Computed values

Within r2SCAN, an In atom (bonded to 6 O; 2.99 Å from the defect) at interstitial H (charge -1; as H on metal; nearest metals Ga at 1.8 Å, In at 2.0 Å, In at 2.7 Å, In at 3.0 Å and Ga at 3.0 Å) in amorphous In-Ga-Zn oxide (In:Ga:Zn = 2:2:1) (remark: not checked against measurements; a learned potential made the glass; usually not the lowest form at this charge; without the cell's charged background, about 0.2 eV higher per unit of positive charge; with the core hole its sign may differ) is found to have an In 1s XPS binding energy shift (initial-state approximation) referenced to the mean of all In sites in the defect-free film of 0.29 eV and an initial-state contribution to the In 1s binding energy shift, referenced to the same atom with no defect present of 0.11 eV.
Within r2SCAN, an In atom (neighbours O at 2.06, 2.13, 2.20, 2.26, 2.30 and 2.32 Å; nearest metal Ga at 3.06 Å) in a-InGaZnO<sub>4</sub> (low density, 5.24 g/cc) (sample 3, generated by quenching, no defect introduced) (remark: not checked against measurements; a learned potential made the glass) is found to have an In 1s XPS binding energy shift (initial-state approximation) referenced to the mean of all In sites in the defect-free film of -0.54 eV.
An In atom (bonded to 6 O; 3.53 Å from the defect) at interstitial H (charge +1; as a hydroxyl; nearest metals In at 2.6 Å, In at 2.6 Å, In at 2.8 Å, In at 2.8 Å and In at 3.5 Å) in amorphous In2O3 was studied in r2SCAN (remark: not checked against measurements; a learned potential made the glass; without the cell's charged background, about 0.2 eV higher per unit of positive charge; with the core hole its sign may differ), where its In 1s XPS binding energy shift (initial-state approximation) referenced to the mean of all In sites in the defect-free film equals -0.04 eV and its initial-state contribution to the In 1s binding energy shift, referenced to the same atom with no defect present equals -0.04 eV.
An In atom (bonded to 5 O; to 6 O without the defect; 3.98 Å from the defect) at an O vacancy holding two H (charge 0; as two H on metals; the missing O was bonded to 3 In and 1 Zn; nearest metals In at 2.0 Å, In at 2.2 Å, In at 2.3 Å, Zn at 3.1 Å and Ga at 3.6 Å) in amorphous indium gallium zinc oxide with an atomic ratio of In:Ga:Zn = 2:1:1 was studied in r2SCAN (remark: not checked against measurements; a learned potential made the glass; with the core hole its sign may differ), where its In 1s XPS binding energy shift (initial-state approximation) referenced to the mean of all In sites in the defect-free film equals -0.30 eV and its initial-state contribution to the In 1s binding energy shift, referenced to the same atom with no defect present equals 0.21 eV.
An In atom (bonded to 6 O; 3.86 Å from the defect) at interstitial H (charge -1; as a hydroxyl; nearest metals In at 2.6 Å, In at 2.7 Å, In at 2.8 Å, In at 2.9 Å and In at 3.1 Å) in non-crystalline In-Ga oxide of metal composition In:Ga = 3:1 was studied in r2SCAN (remark: not checked against measurements; a learned potential made the glass; it may ionize in a larger cell; metals trap two of the electrons, and in HSE06 such forms are almost never as stable as charge +1; without the cell's charged background, about 0.2 eV higher per unit of positive charge; with the core hole its sign may differ), where its In 1s XPS binding energy shift (initial-state approximation) referenced to the mean of all In sites in the defect-free film equals -0.07 eV and its initial-state contribution to the In 1s binding energy shift, referenced to the same atom with no defect present equals -0.25 eV.
An In atom (bonded to 5 O; 2.93 Å from the defect) at interstitial H (charge -1; as H on metal; nearest metals In at 1.9 Å, In at 2.0 Å, In at 2.7 Å, In at 2.9 Å and In at 3.4 Å) in non-crystalline In-Zn oxide of metal composition In:Zn = 5:1 was studied in r2SCAN (remark: not checked against measurements; a learned potential made the glass; usually not the lowest form at this charge; includes a lasting rearrangement of the glass; without the cell's charged background, about 0.2 eV higher per unit of positive charge; with the core hole its sign may differ), where its In 1s XPS binding energy shift (initial-state approximation) referenced to the mean of all In sites in the defect-free film equals 0.34 eV and its initial-state contribution to the In 1s binding energy shift, referenced to the same atom with no defect present equals 0.07 eV.
An In atom (bonded to 5 O; 2.58 Å from the defect) at interstitial H (charge +1; as a hydroxyl; nearest metals Ga at 2.5 Å, In at 2.6 Å, In at 2.6 Å, In at 2.9 Å and In at 2.9 Å) in non-crystalline In-Ga oxide of metal composition In:Ga = 1:2 was studied in r2SCAN (remark: not checked against measurements; a learned potential made the glass; includes a lasting rearrangement of the glass; without the cell's charged background, about 0.2 eV higher per unit of positive charge; with the core hole its sign may differ), where its In 1s XPS binding energy shift (initial-state approximation) referenced to the mean of all In sites in the defect-free film equals 0.26 eV and its initial-state contribution to the In 1s binding energy shift, referenced to the same atom with no defect present equals -0.11 eV.
An In atom (bonded to 5 O; 3.78 Å from the defect) at an O vacancy (charge 0; the missing O was bonded to 4 Zn; nearest metals Zn at 1.7 Å, Zn at 1.9 Å, Zn at 2.1 Å, Zn at 2.8 Å and Zn at 2.9 Å) in non-crystalline In-Zn oxide of metal composition In:Zn = 1:5 was studied in r2SCAN (remark: not checked against measurements; a learned potential made the glass; it may ionize in a larger cell; with the core hole its sign may differ), where its In 1s XPS binding energy shift (initial-state approximation) referenced to the mean of all In sites in the defect-free film equals -0.03 eV and its initial-state contribution to the In 1s binding energy shift, referenced to the same atom with no defect present equals 0.01 eV.